Calculated properties

r2SCAN meta-GGA run on Ce6PaO12 [R-3], (0001) surface finished: vacuum work function = 2.77 eV